Calculated properties

compound; symmetry; system; functional; remark; result
barium nickelate (BaNiO3); P63mc, no. 186; substitutional Cu on the Ni site (Cu_Ni), 1 in 6; DD-RSH-CAM; -; "calculated ε(lowest unoccupied) − ε(highest occupied) 0.000 eV; total spin magnetic moment of the cell 1 μB; highest spin moment of any atom 1.347 μB"
MgCdSTe; Pmm2; Sb substituting for Te, 1 in 8; HSE; -; "calculated ε(lowest unoccupied) − ε(highest occupied) 0.817 eV; total spin magnetic moment of the cell 1 μB; highest spin moment of any atom 0.308 μB"
rubidium tin trichloride (RbSnCl3); R-3, no. 148; neutral Sn antisite on the Cl site (Sn_Cl), 30-atom cell; DD-RSH-CAM; -; "calculated ε(lowest unoccupied) − ε(highest occupied) 2.541 eV; total spin magnetic moment of the cell 1 μB; highest spin moment of any atom 0.321 μB"
ordered Rb0.2Na0.8I; C2/m, no. 12; neutral I antisite on the Na site (I_Na) (site 1 of 2), 30-atom cell; HSE; -; calculated ε(lowest unoccupied) − ε(highest occupied) 2.315 eV
wurtzite InAs; P63mc; Ca substituting for In, 1 in 18; SG4; -; calculated ε(lowest unoccupied) − ε(highest occupied) 0.000 eV
SnGe13; R3m, no. 160; neutral Ge vacancy (V_Ge) (site 12 of 13), 42-atom cell; r²SCAN; -; calculated ε(lowest unoccupied) − ε(highest occupied) 0.000 eV
CuSnBi; F-43m; Al substituting for Sn, 1 in 8; HSE; -; calculated ε(lowest unoccupied) − ε(highest occupied) 0.000 eV
ZnBi2F8; C2/m, no. 12; substitutional S on the F site (S_F) (next to 1 Bi and 1 Zn), 1 in 32; r²SCAN; -; calculated ε(lowest unoccupied) − ε(highest occupied) 1.657 eV
Ca3Bi2Sb; P-31m, no. 162; neutral Sb self-interstitial (Sb_i), 36-atom cell; HSE; -; calculated ε(lowest unoccupied) − ε(highest occupied) 0.000 eV
ordered In0.75Al0.25As; P-4m2, no. 115; neutral In antisite on the As site (In_As) (next to 2 Al and 2 In), 32-atom cell; HSE; -; "calculated ε(lowest unoccupied) − ε(highest occupied) 0.000 eV; total spin magnetic moment of the cell 0.000 μB; highest spin moment of any atom 0.000 μB"
SbAlTe3; P-1; Hf substituting for Sb, 1 in 6; SCAN; -; calculated ε(lowest unoccupied) − ε(highest occupied) 0.000 eV
InAlAsSb; Cm; neutral Sb vacancy (site 1 of 4), 32-atom cell; HSE; -; calculated ε(lowest unoccupied) − ε(highest occupied) 0.000 eV
In2Ga3P4Sb; P1, no. 1; -; DFT-LDA; -; calculated ε(lowest unoccupied) − ε(highest occupied) 0.000 eV
InSiTe3; P-31m; -; DFT-LDA; -; "calculated ε(lowest unoccupied) − ε(highest occupied) 0.110 eV; calculated maximum gap around the Fermi energy 0.297 eV"
MnTe2S6; C2/m, no. 12; neutral S vacancy (V_S) (next to 1 Mn), 27-atom cell; BEEF-vdW; -; calculated ε(lowest unoccupied) − ε(highest occupied) 0.038 eV
copper nitride (Cu3N); Pm-3m, no. 221; substitutional Rh on the Cu site (Rh_Cu), 1 in 24; HSE; doubtful: the run may have ended in a false, metastable or unconverged electronic or spin state; calculated ε(lowest unoccupied) − ε(highest occupied) 0.000 eV
Rb2KVOF5; I4mm, no. 107; -; DD-RSH-CAM; -; "calculated ε(lowest unoccupied) − ε(highest occupied) 9.287 eV; highest spin moment of any atom 1.112 μB"
In4AlP4Sb; I-4m2; Se substituting for P (next to 4 In), 1 in 12; AM05; -; calculated ε(lowest unoccupied) − ε(highest occupied) 0.000 eV
yttrium fluoroselenide (YSeF); P63/mmc, no. 194; substitutional As on the Se site (As_Se), 1 in 8; DSH; -; calculated ε(lowest unoccupied) − ε(highest occupied) 0.000 eV
kesterite-type CZTS; -; -; GGA-PBEsol; -; "calculated ε(lowest unoccupied) − ε(highest occupied) 0.110 eV; calculated maximum gap around the Fermi energy 0.229 eV"
iron dititanate (FeTi2O5); P-1, no. 2; substitutional N on the O site (N_O) (next to 2 Fe and 2 Ti), 1 in 20; CAM-B3LYP; -; "calculated ε(lowest unoccupied) − ε(highest occupied) 3.863 eV; total spin magnetic moment of the cell 1 μB; highest spin moment of any atom 4.047 μB"
Li4Sr3Si2N6; C2/m, no. 12; neutral Si vacancy (V_Si), 45-atom cell; DD-r2SCANH; -; "calculated ε(lowest unoccupied) − ε(highest occupied) 0.000 eV; total spin magnetic moment of the cell 4 μB; highest spin moment of any atom 0.776 μB"
InWO4F; C2/m, no. 12; substitutional P on the O site (P_O) (site 1 of 3), 1 in 16; optB88-vdW; -; calculated ε(lowest unoccupied) − ε(highest occupied) 0.813 eV
HfZr2TiO8; C2/m; neutral Zr vacancy, 36-atom cell; DD-r2SCANH; -; "calculated ε(lowest unoccupied) − ε(highest occupied) 2.833 eV; total spin magnetic moment of the cell 4 μB; highest spin moment of any atom 1.099 μB"
tungsten trioxide (WO3); Pm-3m, no. 221; substitutional Cu on the W site (Cu_W), 6.25% Cu; GGA-PBEsol; -; calculated ε(lowest unoccupied) − ε(highest occupied) 0.000 eV
Pb5CdS6; P-3m1, no. 164; substitutional Ga on the Cd site (Ga_Cd), 1 in 4; DD-PBE0; doubtful: the step to a band edge, which was taken from another method's bands, may not hold here; calculated ε(lowest unoccupied) − ε(highest occupied) 0.000 eV
Mg2Cd3ZnTe6; Cm, no. 8; substitutional Li on the Mg site (Li_Mg) (site 1 of 2), 25% Li; HSE; -; calculated ε(lowest unoccupied) − ε(highest occupied) 0.000 eV
In6N3PAs2; Cm, no. 8; substitutional C on the N site (C_N) (site 2 of 3), 1 in 9; HSE; -; calculated ε(lowest unoccupied) − ε(highest occupied) 0.000 eV
AuTlS2; P4/mbm, no. 127; substitutional Co on the Au site (Co_Au), 1 in 8; GGA-PBEsol; doubtful: the moment doesn't fit the electron count, so bands are partly filled on this k-mesh; calculated ε(lowest unoccupied) − ε(highest occupied) 0.000 eV
K2Cu3Se4O12; P-1, no. 2; neutral Se vacancy (V_Se) (site 1 of 2), 42-atom cell; HSE; -; "calculated ε(lowest unoccupied) − ε(highest occupied) 2.039 eV; total spin magnetic moment of the cell 6 μB; highest spin moment of any atom 0.788 μB"
chalcopyrite-type zinc tin phosphide; -; substitutional Br on the P site (Br_P), 1 in 16; DFT-LDA; -; calculated ε(lowest unoccupied) − ε(highest occupied) 0.000 eV
In3AlAs2Sb2; Pm, no. 6; -; vdW-DF-C09; -; calculated ε(lowest unoccupied) − ε(highest occupied) 0.000 eV